First-principles data

Formula & Functional & Forward barrier Ea,fwd, referenced to the adsorbed reactant [eV] \\
\hline
the reaction Ru(C2H5)* → Ru* + C2H5* on Ru(0001) & RPBE//rev-vdW-DF2 & 0.91 \\